Calculated properties

We ran r2SCAN+rVV10 on the reaction Si-N + HCl → Si-Cl + H-N of one molecule with one Si-N bond in Si₂N₂O in the amorphous state (at one 1.76 Å bond picked as typical, with the attacked Si bonded to 1 O and 3 N, and the leaving N to 3 Si at angles of 134° and 139° to the bond) (remark: a learned potential made the glass) and found that its ΔE_ZPE (free gas + empty glass → pre-reactive complex) is 0.07 eV, its transition-state ΔZPE with respect to the free molecule and the bare glass is 0.00 eV and its reaction-energy zero-point correction ΔZPE (free gas and pristine glass as reference) is 0.18 eV.
When a Li-for-Ga substitution (Li_Ga) in β-gallium sesquioxide [C2/m, monoclinic] (charge +1, spin 3/2, on the Ga site with 4 O at a mean 1.84 Å, about Cs symmetry, nucleus: Ga with 4 O at 1.83 to 1.86 Å, 5.33 Å from the atom with the most spin) is calculated with r2SCAN on HSE06 geometries (remark: the ground state is unsure; the isotropic part lacks core polarization; in a test radical the isotropic part was over 25% off the all-electron value), the gallium-69 contact hyperfine constant is -16.8 MHz and the axial hyperfine coupling constant b of ⁶⁹Ga (with A∥ = a + 2b) is 0.41 MHz.
When InAs (indium monoarsenide) [F-43m, cubic] (in uniaxial strain normal to (100), lateral lattice held) is calculated with r²SCAN, the volume change at 18% tensile strain is 18.0 %, the volume change at 21% tensile strain is 21.0 %, the volume change at 24% tensile strain is 24.0 %, the volume change at 27% tensile strain is 27.0 %, the volume change at 30% tensile strain is 30.0 % and the volume change at 33% tensile strain is 33.0 %.
We ran r²SCAN on vacancy-mediated migration of Pt in W₂C (tungsten hemicarbide) [P-31m, trigonal] (on W's site, paired with a vacancy of W) (remark: not checked against measurements) and found that its solute–vacancy binding energy (positive = attractive) is 0.31 eV.
We ran DD-PBE0 on HSE06 geometries on the Y-Ti pair (Y_Hf–Ti_Hf) in ordered Hf₀.₅Zr₀.₅O₂ [Pc, monoclinic] (polar orthorhombic phase, Hf and Zr in alternate (001) planes, charge 0, spin 1/2, about C1 symmetry, nucleus: Ti with 7 O at 1.87 to 2.35 Å, part of the defect, 2.14 Å from the atom with the most spin) (remark: a lower, rearranged state exists) and found that its N↑ − N↓ in the atom's Voronoi cell is -0.036 electrons.
When migration of the Ar interstitial in TiC (titanium(IV) carbide) [Fm-3m, cubic] (at rest Ar takes a site of C and pushes that atom out) is calculated with r²SCAN (remark: not checked against measurements; the lowest interstitial has a host atom off its site, which may take a high barrier to reach; the small cell strains the saddle, raising its energy; a lower path may have been missed), the migration energy for three-dimensional diffusion excluding zero-point energy is 5.52 eV and the ZPE-corrected migration barrier for 3D diffusion is 5.52 eV.
When an O atom (neighbours In at 2.04 Å (which has 5 O), In at 2.11 Å (5 O), In at 2.14 Å (5 O); 2.62 Å from the defect) at an O vacancy (charge +2; the missing O was bonded to 4 In; nearest metals In at 2.1 Å, In at 2.4 Å, In at 2.4 Å, In at 2.7 Å and In at 3.6 Å) in amorphous In-Ga-Zn-O (In:Ga:Zn = 10:1:1) is calculated with r²SCAN (remark: not checked against measurements; a learned potential made the glass; without the cell's charged background, about 0.2 eV higher per unit of positive charge; with the core hole its sign may differ), the O 1s binding energy shift without final-state effects, relative to the O average in the defect-free film is -0.16 eV and the initial-state chemical shift of the O 1s XPS binding energy from the same atom's defect-free value is 0.51 eV.
We ran GGA-PBEsol on grain boundary diffusion of C along the Σ7 (321)[-111] symmetric tilt boundary in fcc Ir (remark: the same calculation in r2SCAN missed its lab check) and found that its energy difference between substitutional C and the most stable state of C there is 0.90 eV and its energy of the C interstitial relative to the lowest-energy C configuration there is 0.00 eV.
When arsenic atoms randomly occupying rhodium lattice sites in Rh (elemental rhodium) [Fm-3m, cubic] (2.9 per 100 lattice sites) is calculated with LDA on PBEsol geometries, the Fermi-level DOS per atom is 1.2 states/(eV atom).
We ran r²SCAN on Pca2₁ HfO₂ with Al on 6.25% and Ta on 6.25% of the cation sites (clamped to the polar phase's (001) plane at +2% biaxial strain, in its own lowest orientation, one quasi-random Hf28Al2Ta2O64 cell) (remark: not checked against measurements) and found that its relative energy ΔE (vs. monoclinic film) is 72.5 meV per formula unit.
We ran r²SCAN on Al₂O₃/In₀.₅Ga₀.₅As(110) interface with a nearby arsenic vacancy (3.1 Å into the In0.5Ga0.5As from interface 1, the upper (110) face of In0.5Ga0.5As against Al2O3, at a site bonded to 2 Ga + 2 In) (remark: one site in one model; one charge is only metastable; includes a wider rearrangement of the stack; not converged with the cell's size; the same calculation in HSE06 missed its lab check) and found that its thermodynamic charge transition level ε(0/-1) referenced to the In₀.₅Ga₀.₅As valence band maximum is 0.56 eV, its thermodynamic charge transition level ε(-1/-2) referenced to the In₀.₅Ga₀.₅As valence band maximum is 0.55 eV, its thermodynamic charge transition level ε(-1/-3) referenced to the In₀.₅Ga₀.₅As valence band maximum is 0.66 eV and its thermodynamic charge transition level ε(-2/-3) referenced to the In₀.₅Ga₀.₅As valence band maximum is 0.77 eV.
When the aqueous cleavage of the Hf-O bond of HfF3-OSi(OH)3 (a cluster model of a silicate of Hf) by HF with H3O⁺ (3 further explicit waters, etchant at 1 mol/L, its parts already together, a second alternative to the lowest path found, a path on which the metal first binds the new group) is calculated with LC-ωPBE-D3(BJ)/SMD//B3LYP-D4 (remark: this method missed its lab check; the metal has fewer neighbors than in many solids, so may react far more easily than its film; the metal may hold too few waters; ωB97M-V's barriers on metals are below measured ones; forms with a further bridge, which can be much lower, were left out), the largest free energy barrier at 25 °C measured from the reactants or any preceding minimum is 38.7 kJ/mol.
When a Ba-for-Ca substitution (Ba_Ca) in CaF₂ (calcium difluoride) [Fm-3m, cubic] (in the growth that favours it most, with chemical potentials relative to the elements of -10.36 eV for Ba and -10.54 eV for Ca) is calculated with r2SCAN with HSE06 band edges (remark: not checked against measurements), the formation energy (charge 0, Fermi level at VBM) is 0.83 eV, the formation energy (charge -1, Fermi level at VBM) is 10.14 eV and the ΔHf (EF = E_VBM + Eg/2) is 0.83 eV.
When the etch step *AlF2 + HF(g) → *AlF2-F + H (on 1 O), where F is shared with Al (HF splitting its H-F bond; once the site has reacted with 2 HF) on amorphous-phase Al₂O₃ with a clean, unfunctionalized surface (at a site with one Al that starts bonded to F at 1.67, F at 1.75, O at 1.87, O at 1.89 and O at 1.94 Å, 1.11 nm² cell) is calculated with r2SCAN+rVV10 (remark: one patch of a glass that a learned potential made), the calculated Eg of the thin slab before reaction, surface states included is 4.39 eV.
We ran HSE06-D3(BJ)//r2SCAN+rVV10 on the etch step (*Si)(*SiH)Si(OH)2 + H2O2(g) → (*Si)Si(OH)3 + *SiH(OH) (H2O2 breaking the Si-Si chain bond; once the site has reacted with 1 H2O) on H-terminated Si(110) (one H per surface Si atom) (1.25 nm² cell) (remark: its k-points omit Γ, so the gap may be too wide) and found that its calculated Eg of the thin slab before reaction, surface states included is 2.48 eV, its slab valence band maximum (VBM) including surface states, relative to vacuum, before reaction is -5.43 eV, its lowest unoccupied level of the slab relative to the vacuum level before reaction is -2.95 eV, its calculated E_LUMO − E_HOMO of the reacted thin slab (surface states counted, any gas product removed) is 2.50 eV, its vacuum-referenced energy of the slab's highest occupied state after reaction and desorption of any volatile product is -5.43 eV and its vacuum-aligned lowest unoccupied level of the product slab, free of gaseous products is -2.93 eV.
When a free-standing 3.1 nm thick (111) film of TiSi2 [Fddd] (with a the shortest axis and c the longest, 50 atomic layers, both faces Si-terminated and cut 0.28 Å above the next Si layer) is calculated with r²SCAN (remark: this method missed its lab check on elements' work functions; partly reconstructed from the ideal cut), the WF is 5.03 eV.
We ran PW6B95-D3(BJ)//ωB97X-D3(BJ) on the pre-reactive complex for gas-phase ligand exchange between TaH₃Cl₂ and BH₃ to form TaH₄Cl and BH₂Cl (singlet) (remark: not checked against measurements) and found that its ΔH_298 with respect to the isolated reactants is -211.4 kJ/mol.
When a vacancy on the Si site near the interface of SiO₂ and relaxed Si₀.₅Ge₀.₅ (001) (0.8 Å into the Si0.5Ge0.5 from interface 2, at a site bonded to 1 Ge + 2 O + 1 Si, Fermi level at the VBM of Si0.5Ge0.5, against Si) is calculated with HISS (remark: one site in one model; the defect moves or rebonds away from this site; not checked against measurements), the E_f (q = -1) is 3.58 eV and the E_f (q = -2) is 4.55 eV.
When Zr–O bond cleavage in Zr(OH)₃-OZr(OH)₃ (a cluster model of ZrO₂) by F⁻ in aqueous solution (1 further explicit water, etchant at 1 mol/L, a path on which the metal first binds the new group) is calculated with PBE0-D3(BJ)/SMD//B3LYP-D4 (remark: this method missed its lab check; includes the metal's uptake of water; the metal may hold too few waters; with so few waters the separated reactants lie too high, so the etchant seems too reactive; forms with a further bridge, which can be much lower, were left out), the Gibbs free energy of association of the separated reactants into the reactant complex at 25 °C is -26.4 kJ/mol, the G(TS1) − G(separated reactants) for Zr–F formation at 25 °C is -13.7 kJ/mol, the ΔG of the first intermediate (bond unbroken, new non-aqua ligand on the metal) vs. separated reactants at 25 °C is -77.6 kJ/mol, the ΔG of TS2 vs. separated reactants (H transfer, 25 °C) is -24.6 kJ/mol, the ΔG(IM2) relative to isolated reactants (bond unbroken, new metal-bound group other than H₂O, T = 25 °C) is -69.6 kJ/mol and the free energy of the third transition state (Zr-O bond breaking) with respect to the isolated reactants at 25 °C is -19.0 kJ/mol.
When an O atom (neighbours Zn at 1.83 Å (which has 3 O), Zn at 1.97 Å (5 O), In at 2.04 Å (4 O); 2.59 Å from the defect) at an O vacancy (charge +2; the missing O was bonded to 1 In and 3 Zn; nearest metals Zn at 1.9 Å, Zn at 2.3 Å, Zn at 2.4 Å, In at 2.5 Å and In at 3.3 Å) in amorphous In-Zn oxide (In:Zn = 2:1) is calculated with LAK on r2SCAN geometries (remark: such values missed their lab check; a learned potential made the glass), the ¹⁷O quadrupole coupling constant (C_Q) is 5.15 MHz and the quadrupole asymmetry parameter η is 0.53.
We ran r²SCAN on migration of the H interstitial in NiSi₂ (nickel disilicide) [Fm-3m, cubic] (at the highest saddle for diffusion in three dimensions, H next to 2 Si and 2 Ni) (remark: rough, from a coarse k-mesh) and found that its defect relaxation volume is 7.7 Å3.
When 6-layer WSe₂ with stacking order AbA-CaC-AbA-BcB-AbA-BcB (sites lettered from the bottom, anions in capitals) is calculated with HSE06 on r2SCAN+rVV10 geometries (remark: not checked against measurements), the contribution of layer 6 from the bottom to the valence band maximum is 5 %, the vacuum-aligned CBM at fractional position 0.56 along Γ→K (top-side vacuum reference) is -3.652 eV, the projected weight of the lowest-energy conduction band state on layer 1 from the bottom is 10 %, the projected weight of the lowest-energy conduction band state on layer 2 from the bottom is 31 %, the projected weight of the lowest-energy conduction band state on layer 3 from the bottom is 29 % and the projected weight of the lowest-energy conduction band state on layer 4 from the bottom is 17 %.
When the band of the Si-O stretch of O bonded to Mo and Si (mixed with the Mo-O stretch of O bonded to Mo and Si; rock of CH3 bonded to C; one mode per cell) at the reacting site after the step O-MoCl4* + AlEt3 → O-MoEtCl3* + AlEt2Cl (earlier: MoCl5 binds at O-H and loses Cl as HCl) on α-cristobalite SiO2(101) with 4.9 single silanols per nm² (1.6 nm² cell) is calculated with rev-vdW-DF2 (remark: the product may have lower forms), the mean length of the bonds involved in the stretch is 1.675 Å.
When an O atom (bonded to 3 In and 1 Zn; 3.25 Å from the defect) at an O vacancy with one H 3.0 Å away (charge -1; as H on metal; the missing O was bonded to 1 In and 2 Zn; the metals nearest to the vacant site are In at 1.5 Å, Zn at 1.7 Å, Zn at 2.6 Å, Ga at 3.1 Å and Zn at 3.1 Å) in amorphous In-Ga-Zn-O (In:Ga:Zn = 1:1:4) is calculated with LAK on r2SCAN geometries (remark: such values missed their lab check; a learned potential made the glass; metals trap two of the electrons, and in HSE06 such forms are almost never as stable as charge +1), the ¹⁷O quadrupole coupling constant (C_Q) is 1.98 MHz.